DFT results

Mo2S2SeTe in P3m1, -3% biaxial strain in the (0001) plane | MACE-MPA-0+D3(BJ) (machine-learned potential) (remark: without LO-TO splitting) | ω_max(Γ) 439 cm^-1